Calculated properties

crystal; symmetry; system; functional; remark; result
Ir; Fm-3m, no. 225; constant hydrostatic P = −2 GPa, tension ∥ [100], other σij relaxed, σ and ε referenced to the state under P alone; r2SCAN; past the first instability in r2SCAN; "lateral strain in the [010] direction at 12.5% elongation -2.8 %; lateral strain in the [010] direction at 15% elongation -3.2 %; lateral strain in the [010] direction at 17.5% elongation -3.8 %; lateral strain in the [010] direction at 20% elongation -4.2 %; lateral strain in the [010] direction at 22.5% elongation -4.7 %; lateral strain in the [010] direction at 25% elongation -5.1 %"
Cu; Fm-3m, no. 225; constant hydrostatic P = −2 GPa, tension ∥ [100], other σij relaxed, σ and ε referenced to the state under P alone; r2SCAN; past the first instability in r2SCAN; "strain perpendicular to both the pulling direction and [010] at 12.5% axial extension -3.8 %; strain perpendicular to both the pulling direction and [010] at 15% axial extension -4.2 %; strain perpendicular to both the pulling direction and [010] at 17.5% axial extension -4.6 %; strain perpendicular to both the pulling direction and [010] at 20% axial extension -4.9 %; strain perpendicular to both the pulling direction and [010] at 22.5% axial extension -5.2 %; strain perpendicular to both the pulling direction and [010] at 25% axial extension -5.5 %"
Si; Fd-3m; under a constant hydrostatic tension of 2 GPa, in tension along [111], other stresses relaxed, stress and strain counted from the hydrostatic state; r2SCAN; -; "lateral strain in the [1-10] direction at 1% elongation -0.1 %; lateral strain in the [1-10] direction at 2.5% elongation -0.4 %; lateral strain in the [1-10] direction at 5% elongation -0.6 %; lateral strain in the [1-10] direction at 7.5% elongation -0.9 %; lateral strain in the [1-10] direction at 10% elongation -1.0 %; lateral strain in the [1-10] direction at 12.5% elongation -1.1 %"
TiN; Fm-3m, no. 225; under uniaxial tension along [111], all other stress components relaxed; r2SCAN; past the first instability in r2SCAN; "strain perpendicular to both the pulling direction and [1-10] at 17.5% axial extension -2.9 %; strain perpendicular to both the pulling direction and [1-10] at 20% axial extension -3.2 %; strain perpendicular to both the pulling direction and [1-10] at 22.5% axial extension -3.3 %; strain perpendicular to both the pulling direction and [1-10] at 25% axial extension -3.5 %; strain perpendicular to both the pulling direction and [1-10] at 27.5% axial extension -3.6 %; strain perpendicular to both the pulling direction and [1-10] at 30% axial extension -3.7 %"